PdAuSn8 (space group C222), (010) surface, 5.9 Å film | PBEsol | calculated E<sub>g</sub> 0.00 eV